Calculated properties

Calculations on Li2MgSi2O6 [R-3] with DFT (LDA) yield an electron effective mass m* of 0.44 m0.

With PBE+D3(BJ), we obtain for copper(I) gallium oxide [P4mm] a cell parameter a of 3.930 Å, a length of lattice vector c of 3.178 Å, a density ρ of 5.591 g/cm3 and a mean nearest-neighbor separation of 1.995 Å. Experiment gives CuGaO2 (R-3m) a density of 6.034 g/cm³ (X-ray).

Calculations on ScTaO2S2 [R-3m] with DFT-r2SCAN (remark: doubtful: the gap is so narrow that the bands may be inverted) yield an electron effective mass m* of 1.31 m0.

With PBE+U, we obtain for AgCdFeF6 [P321] a net magnetization of 0.6 μB/atom.

Calculations on AgAl [P-6m2] ((0001) biaxial strain, ε∥ = +2.4%, ε⊥ = 0) with DFT-PBEsol (remark: without LO-TO splitting) yield a highest Γ-point phonon frequency of 243 1/cm.

Calculations on Cs2ZrBr3I3 [R3m] ((0001)-plane biaxial strain: +1%) with WC yield a theoretical electronic band gap of 2.0 eV.

Calculations on TaNb2SbO10 [Pm] with optB86b-vdW yield an electron effective mass m* of 0.69 m0.

Calculations on ScZnAlO4 [R3m] (+1% biaxial strain in the (0001) plane) with rigid-ion Morse (force field) yield a cell volume per atom of 11 A^3/atom.

With DFT-PBEsol, we obtain for YInN2 [Cm] (+1.2% biaxial strain in the (010) plane) a cell parameter a of 17.44 Å, a b lattice parameter of 3.372 Å, a length of lattice vector c of 5.916 Å, a density ρ of 7.045 g/cm3, a mean nearest-neighbor separation of 2.350 Å and a distance from yttrium to the closest atom in its first coordination shell of 2.360 Å.

With vdW-DF2, we obtain for CdMnTe2 [Cm] a cell volume per atom of 37 A^3/atom.

Calculations on CoCu2Al6 [P-3m1] with DFT-PBEsol yield a density of states within about 0.2 eV of the Fermi energy of 0.389 states/eV per atom.

Calculations on γ-Si3N4 [Fd-3m] (-1.6% biaxial strain in the (110) plane) with PET-OMAD-S (machine-learned potential) yield an elastic strain energy of 10.34 meV per atom and a mean in-plane normal stress in the tension-positive convention of -12.66 GPa.